ωB97M-V//r2SCAN+rVV10 gives CF on the (0001) face of low-quartz SiO₂ bearing 9.7 geminal silanol groups per nm² (molecular adsorption, coverage 0.70 nm⁻²) (remark: the same calculation in r2SCAN+rVV10 missed its lab check; at best metastable, as a reacted form is lower in r2SCAN+rVV10) an adsorbate binding energy E_b (more negative = stronger binding) of 0.00 eV.